orthorhombic ordered Hf₀.₅Ti₁.₅CN (Pmm2, #25) by PET-OMAD-S (machine-learned potential) (remark: without LO-TO splitting) => highest optical phonon frequency at Γ 700 cm^-1
rhombohedral Sb₂SSeTe (R3m, #160), +0.75% (0001) biaxial strain by MACE-MPA-0+D3(BJ) (machine-learned potential) (remark: without LO-TO splitting) => highest optical phonon frequency at Γ 232 cm^-1
rhombohedral GaAl₆P₇ (gallium aluminum phosphide) (R3m, #160) by MACE-MPA-0+D3(BJ) (machine-learned potential) (remark: without LO-TO splitting) => highest optical phonon frequency at Γ 462 cm^-1
cubic tantalum carbide, at a pressure of 10 GPa by PET-OMAD-S (machine-learned potential) (remark: without LO-TO splitting) => highest optical phonon frequency at Γ 596 cm^-1
Pt2Mo-type VNi2 (Immm) by MEAM (force field) (remark: doubtful: it relaxed to a cell whose proportions differ from the given one's by over 8%; without LO-TO splitting) => highest optical phonon frequency at Γ 402 cm^-1
Ti2SiGe (C2/m) by PBE (remark: without LO-TO splitting) => highest optical phonon frequency at Γ 336 cm^-1
cubic PbZr₃O₄F₆ (Fm3̄m, #225), at a pressure of 4 GPa by PET-OMAD-S (machine-learned potential) (remark: without LO-TO splitting) => highest optical phonon frequency at Γ 657 cm^-1
2H-WTe2 (P63/mmc) by LDA (remark: without LO-TO splitting) => highest optical phonon frequency at Γ 249 cm^-1